Calculations on B on Si's site next to interstitial Cu in α-quartz SiO2 [P3221] (charge 0, atom: B with 4 O at 1.42 to 1.54 Å, part of the defect) with HSE06 ΔSCF on r2SCAN geometries (remark: such values missed their lab check, which had only other elements) yield a B 1s BE shift referenced to the boron-on-silicon defect with charge -1 of 1.34 eV.
Calculations on gaseous SiH(NiPr2) (name: (diisopropylamido)hydridosilicon) with binary-encounter-Bethe (BEB) theory on G0W0 levels//ωB97X-D3(BJ) (remark: this method missed its lab check) yield a total electron-impact ionization cross section at the peak of 24.0 Å².
Calculations on a Cl atom (bonded to Mo, and to 2 Zn of the surface) of intact adsorbed MoO2Cl2 on fluorinated wurtzite-phase ZnO(10-10) carrying 11.9 F/nm² (surface coverage 0.75 nm⁻²) with r2SCAN+rVV10 (remark: the surface is metastable, as it has a lower form; partly dissociated, with a bond stretched by over 18%; at best metastable, as a reacted form is lower; a bond of the surface opens) yield a length of the Cl–Mo bond of 2.85 Å, a minimum adsorbate–substrate bond length d(Cl–Zn) of 2.36 Å, a d_max(Cl–Zn) to the surface of 2.55 Å and a Δz above the uppermost heavy atom of the adsorbate-free surface of -0.3 Å.
With rev-vdW-DF2, we obtain for the dissociation of SiF3N(CH3)2* into SiF2N(CH3)2* and F* on the Si-terminated HfSi(210) surface (lattice parameters b < c < a) (remark: not checked against measurements) a ΔE of reaction with adsorbates at infinite separation of -0.92 eV.
With HSE06 on r2SCAN+rVV10 geometries, we obtain for monoclinic (P21/c) ZrO2 with Sc on 3.12% of the cation sites and H on 1.56% of the anion sites (stress-free, one quasi-random Zr31ScO63H cell) (remark: not checked against measurements) a relative energy (polar Pca2_1 phase = 0) of -65.2 meV per formula unit.
Calculations on enol Hhfac adsorbed on bare GaN(10-10) (molecular adsorption, coverage 1.01 nm⁻²) with r2SCAN+rVV10 (remark: at best metastable, as a reacted form is lower in r2SCAN+rVV10) yield a Q_Bader(adsorbate), net of -0.42 e and a vacuum-level change caused by the adsorbate of 0.54 eV.
Calculations on an H atom (of a hydroxyl; nearest O at 0.976 and 2.12 Å; its O has Ga at 1.89 Å (which has 5 O), Zn at 2.00 Å (4 O)) at interstitial H (charge +1; as a hydroxyl; nearest metals Ga at 2.4 Å, Zn at 2.6 Å, Ga at 2.7 Å, Ga at 3.3 Å and In at 3.4 Å) in amorphous indium gallium zinc oxide with an atomic ratio of In:Ga:Zn = 1:2:1 with HSE06 on r2SCAN geometries (remark: such values missed their lab check, which had only other elements; a learned potential made the glass) yield a quadrupolar coupling C_Q(²H) of 0.264 MHz and a quadrupole asymmetry parameter η of 0.04.
With HSE06, we obtain for an argon interstitial in trigonal yttrium oxyfluoride (remark: a lower state may be missing; the carriers may be the host's own; a charge may not be stable; the host's gap may be too narrow; this method missed its lab check) an E(+1/0) - E_VBM of 0.56 eV, an E_CBM - E(+1/0) of 6.07 eV, an E(0/-2) - E_VBM of 6.46 eV and an E_CBM - E(0/-2) of 0.18 eV.
Calculations on a hydrogen interstitial adjacent to molybdenum at the tungsten position in 2H-tungsten diselenide [P6_3/mmc, no. 194] (2H polytype, at the measured lattice, charge 0, C2v symmetry, local vibrational mode: the highest of 3) with r²SCAN yield a ν_harm of 1327 cm^-1, an ω_harm (72-site cell, 1 k-point) of 1304 cm^-1 and a harmonic wavenumber with deuterium substituted for the hydrogen atom of the defect of 941 cm^-1.
With r²SCAN, we obtain for a Ga atom (neighbours O at 1.89, 1.93, 1.95, 2.01 and 2.28 Å; H at 1.77 Å; nearest metal Ga at 2.97 Å; 1.77 Å from the defect) at interstitial H (charge -1; as H on metal; nearest metals Ga at 1.8 Å, In at 1.9 Å, Ga at 2.2 Å, Ga at 3.2 Å and Ga at 3.3 Å) in amorphous In-Ga-Zn oxide (In:Ga:Zn = 1:4:1) (remark: not checked against measurements; a learned potential made the glass; usually not the lowest form at this charge; includes a lasting rearrangement of the glass; without the cell's charged background, about 0.2 eV higher per unit of positive charge; with the core hole its sign may differ) an initial-state Ga 1s binding energy relative to the average for gallium in the defect-free film of -0.10 eV and a change in the atom's initial-state Ga 1s binding energy on introducing the defect of 0.00 eV.
Calculations on indium at the zinc position in zinc blende ZnSe (q = +1, n_def = 1 × 10²⁰ cm⁻³, no scattering by free carriers) with PBEsol (partly with r2SCAN force constants) + T-matrix and Boltzmann transport (remark: the same calculation in r2SCAN missed its lab check on dopants that give free carriers; the defect's scattering is probably a little low) yield an average rate of phonon scattering by defects at 0.5 THz from bond-stiffness changes alone of 0.010 ns⁻¹, an average rate of phonon scattering by defects at 1 THz from bond-stiffness changes alone of 0.22 ns⁻¹, an average rate of phonon scattering by defects at 1.5 THz from bond-stiffness changes alone of 2.7 ns⁻¹, an average rate of phonon scattering by defects at 2 THz from bond-stiffness changes alone of 21 ns⁻¹ and an average rate of phonon scattering by defects at 3 THz from bond-stiffness changes alone of 3.9 ns⁻¹.
With PBEsol, we obtain for a ruthenium vacancy defect adjacent to an oxygen interstitial in ruthenium aluminide [Pm-3m, no. 221] (in a hole beside the vacant site) (remark: not checked against measurements; a lower pair with a displaced host atom isn't counted) a relative formation energy of O (most stable site = 0) under extreme Ru-rich conditions, at which a native defect forms at no energy cost of 1.27 eV, a relative formation energy of O (most stable site = 0) under extreme Al-rich conditions, at which a native defect forms at no energy cost of 0.13 eV and a relative formation energy of O (most stable site = 0) at chemical potentials midway between the two limits of 0.70 eV.